Q: What does transition-state theory on r2SCAN+rVV10 give for the reaction SiH4(g) → SiH3* + H* (dissociative adsorption) at two bonded surface atoms (bare Si and bare Si) on otherwise H-covered Si(110) (1.25 nm² cell) (remark: this method missed its lab check on barriers)?
A: The log10 of the reaction rate per free site in s⁻¹ from the gas at 1 Torr and 400 °C is 2.2, the log10 of the reaction rate per free site in s⁻¹ from the gas at 1 Torr and 600 °C is 2.3, the log10 of the reaction rate per free site in s⁻¹ from the gas at 1 Torr and 800 °C is 2.5, the log10 of the reaction rate per free site in s⁻¹ from the gas at 1 Torr and 1000 °C is 2.6, the log₁₀ of the first-order rate constant for reaction from the adsorbed state, in s⁻¹, at 400 °C is 9.5 and the log₁₀ of the first-order rate constant for reaction from the adsorbed state, in s⁻¹, at 600 °C is 10.1.

Task: estimate the transition-state theory on HSE06-D3(BJ)//r2SCAN+rVV10 result for the etch step (*O)2SiF2 + HF(g) → (*O)SiF3 + *OH (HF breaking the Si-O back bond, with a neighbouring group of the surface as the proton's relay; once the site has reacted with 1 HF) on a-SiO2 with 4.1 OH/nm² (site with one Si atom initially bonded to two F (1.57, 1.58 Å) and two O (1.59, 1.61 Å), 1.45 nm² surface cell) (remark: r2SCAN+rVV10 missed its lab check on barriers; a lower path may exist; one patch of a glass that a learned potential made; one site of one small amorphous model; the surface is metastable, as it has a lower form).
Answer: log10 of the reaction rate per free site (s⁻¹) from the gas at 1 Torr and 25 °C -22.7, log10 of the reaction rate per free site (s⁻¹) from the gas at 1 Torr and 250 °C -11.8, log10 of the reaction rate per free site (s⁻¹) from the gas at 1 Torr and 600 °C -5.9, log10 of the first-order rate constant in s⁻¹ for reaction of the adsorbed reactant at 25 °C -22.1, log10 of the first-order rate constant in s⁻¹ for reaction of the adsorbed reactant at 250 °C -7.1 and log10 of the first-order rate constant in s⁻¹ for reaction of the adsorbed reactant at 600 °C 0.8